Computed values

Formula & Space group & Case & Functional & Mean electron effective mass [m_e] \\
\hline
H2P2ZrO6 & P-3 & - & HISS & 1.09 \\
HgZn4S2Te3 & Cm & - & LDA & 0.06 \\
SnSSe & C2/m & 2D slab, 1 layer & r2SCAN+D3(BJ) & 0.34 \\
As$_2$OS$_2$ & P1 & - & r2SCAN+rVV10 & 0.31 \\